Simulation summary

Na2YBiTe4 [P2/m] by r²SCAN+rVV10 → total magnetic moment per atom 0.00 Bohr magnetons per atom
barium orthoplumbate (Ba2PbO4) [Cmce] by HSE06 → total magnetic moment per atom 0.00 Bohr magnetons per atom
AcInTe [P4/nmm] by PBEsol → total magnetic moment per atom 0.00 Bohr magnetons per atom
Al3Ge2 [P4132] by r²SCAN → total magnetic moment per atom 0.00 Bohr magnetons per atom
PdPt3Sn4S4 [P1] by r²SCAN+rVV10 → total magnetic moment per atom 0.00 Bohr magnetons per atom
BaZr4N6 [C2/c] by r²SCAN → total magnetic moment per atom 0.00 Bohr magnetons per atom
KNi4Ge3 [P4/mmm] by r²SCAN → total magnetic moment per atom 0.00 Bohr magnetons per atom
β-mercury(II) chromate by r²SCAN → total magnetic moment per atom 0.00 Bohr magnetons per atom